Simulation summary

With PBEsol on rescaled r2SCAN geometries, we obtain for a free-standing 1.06 nm diameter [010] nanowire of RhSi (Pnma) (20 atoms per repeat, as Rh10Si10) (remark: not checked against measurements; partly reconstructed from the ideal cut) an E − E<sub>bulk</sub> per atom at 0 K of 0.797 eV per atom and a (E − E<sub>bulk</sub>)/A at 0 K (A the nominal surface area) of 2.50 J/m2.
Calculations on a freestanding 2.9 nm (110) film of molybdenum (#229) (number of atomic layers N = 13) with r²SCAN (remark: not checked against measurements) yield an E − E<sub>bulk</sub> per atom at 0 K of 0.206 eV per atom and a (E − E<sub>bulk</sub>)/A at 0 K (A the nominal surface area) of 3.05 J/m2.
With RPBE on rescaled PBEsol geometries, we obtain for a freestanding 0.99 nm (0001) film of cobalt (#194) (number of atomic layers N = 5) (remark: not checked against measurements) an E − E<sub>bulk</sub> per atom at 0 K of 0.259 eV per atom and a (E − E<sub>bulk</sub>)/A at 0 K (A the nominal surface area) of 1.89 J/m2.
With r²SCAN, we obtain for a freestanding 1.35 nm (11-20) film of ruthenium (#194) (number of atomic layers N = 10) (remark: not checked against measurements; magnetic here, unlike the bulk, perhaps spuriously) an E − E<sub>bulk</sub> per atom at 0 K of 0.443 eV per atom and a (E − E<sub>bulk</sub>)/A at 0 K (A the nominal surface area) of 3.55 J/m2.
Calculations on a suspended 1.15 nm diameter [110]-oriented nanowire of nickel monoaluminide (#221) (36 atoms/cell, cell formula Al<sub>18</sub>Ni<sub>18</sub>) with RPBE on rescaled r2SCAN geometries (remark: not checked against measurements) yield an E − E<sub>bulk</sub> per atom at 0 K of 0.500 eV per atom and a (E − E<sub>bulk</sub>)/A at 0 K (A the nominal surface area) of 1.90 J/m2.
Calculations on a freestanding 1.15 nm (111) film of tantalum (#229) (number of atomic layers N = 12) with PBEsol on rescaled r2SCAN geometries (remark: not checked against measurements) yield an E − E<sub>bulk</sub> per atom at 0 K of 0.580 eV per atom and a (E − E<sub>bulk</sub>)/A at 0 K (A the nominal surface area) of 2.99 J/m2.
With RPBE on rescaled r2SCAN geometries, we obtain for a freestanding 0.4 nm (100) film of aluminum (#225) (number of atomic layers N = 2) (remark: not checked against measurements) an E − E<sub>bulk</sub> per atom at 0 K of 0.478 eV per atom and a (E − E<sub>bulk</sub>)/A at 0 K (A the nominal surface area) of 0.93 J/m2.
With PBEsol on rescaled r2SCAN geometries, we obtain for a suspended 1.33 nm diameter [111]-oriented nanowire of IrAl (#221) (54 atoms/cell, cell formula Al<sub>27</sub>Ir<sub>27</sub>) (remark: not checked against measurements) an E − E<sub>bulk</sub> per atom at 0 K of 0.637 eV per atom and a (E − E<sub>bulk</sub>)/A at 0 K (A the nominal surface area) of 2.54 J/m2.
With r²SCAN, we obtain for a suspended 1 nm diameter [110]-oriented nanowire of cobalt monosilicide (#198) (46 atoms/cell, cell formula Co<sub>23</sub>Si<sub>23</sub>) (remark: not checked against measurements; magnetic here, unlike the bulk, perhaps spuriously) an E − E<sub>bulk</sub> per atom at 0 K of 0.624 eV per atom and a (E − E<sub>bulk</sub>)/A at 0 K (A the nominal surface area) of 2.37 J/m2.
With RPBE on rescaled r2SCAN geometries, we obtain for a freestanding 0.76 nm (10-10) film of tantalum nitride (#187) (6 atomic planes, top and bottom surfaces differ, upper one terminated by Ta) (remark: not checked against measurements) an E − E<sub>bulk</sub> per atom at 0 K of 0.440 eV per atom and a (E − E<sub>bulk</sub>)/A at 0 K (A the nominal surface area) of 2.45 J/m2.
Calculations on a suspended 0.73 nm diameter [111]-oriented nanowire of platinum (#225) (19 atoms/cell) with GGA-PBEsol (remark: not checked against measurements) yield an E − E<sub>bulk</sub> per atom at 0 K of 1.217 eV per atom and a (E − E<sub>bulk</sub>)/A at 0 K (A the nominal surface area) of 2.37 J/m2.
With r²SCAN, we obtain for a suspended 0.45 nm diameter [100]-oriented nanowire of titanium aluminide (#123) (indices of the four-atom cell, 4 atoms per repeat, as Al2Ti2) (remark: not checked against measurements; magnetic here, unlike the bulk, perhaps spuriously) an E − E<sub>bulk</sub> per atom at 0 K of 1.933 eV per atom and a (E − E<sub>bulk</sub>)/A at 0 K (A the nominal surface area) of 2.19 J/m2.
Calculations on a freestanding 0.71 nm (110) film of copper dialuminide (#140) (7-atomic-layer slab, Al-terminated on both sides, unrelaxed spacing of 0.77 Å to the subsurface Cu layer) with r²SCAN (remark: not checked against measurements) yield a per-atom excess energy E<sub>exc</sub> vs. bulk (0 K, extra atoms vs. Cu metal) of 0.252 eV per atom and a nominal-area surface energy γ (0 K, excess atoms at the chemical potential of bulk Cu metal) of 0.99 J/m2.
Calculations on a free-standing 1.53 nm diameter [2-1-10] nanowire of Os (P63/mmc) (36 atoms per repeat) with RPBE on rescaled r2SCAN geometries (remark: not checked against measurements) yield an E − E<sub>bulk</sub> per atom at 0 K of 0.763 eV per atom and a (E − E<sub>bulk</sub>)/A at 0 K (A the nominal surface area) of 3.28 J/m2.
With r²SCAN, we obtain for a suspended 1.21 nm diameter [2-1-10]-oriented nanowire of molybdenum phosphide (#187) (26 atoms/cell, cell formula Mo<sub>13</sub>P<sub>13</sub>) (remark: not checked against measurements; magnetic here, unlike the bulk, perhaps spuriously) an E − E<sub>bulk</sub> per atom at 0 K of 0.720 eV per atom and a (E − E<sub>bulk</sub>)/A at 0 K (A the nominal surface area) of 2.43 J/m2.
Calculations on a freestanding 0.37 nm (111) film of titanium nitride (#225) (3-atomic-layer slab with two Ti-terminated surfaces) with r²SCAN (remark: not checked against measurements; magnetic here, unlike the bulk, perhaps spuriously) yield a per-atom excess energy E<sub>exc</sub> vs. bulk (0 K, extra atoms vs. Ti metal) of 0.617 eV per atom and a nominal-area surface energy γ (0 K, excess atoms at the chemical potential of bulk Ti metal) of 1.91 J/m2.